{"formula": "monoclinic CrMo3N4", "sg": "C2/m, no. 12", "case": "at 5 GPa", "xc": "LDA", "density of states within about 0.4 eV of the Fermi level [states/eV per atom]": 0.547, "largest spin moment on one atom [μB]": 0.688}
{"formula": "tetragonal Al2Ni9Nb", "sg": "P4/mmm, no. 123", "case": "+1.5% uniaxial strain parallel to [100]", "xc": "PW91", "remark": "doubtful", "density of states within about 0.4 eV of the Fermi level [states/eV per atom]": 0.498}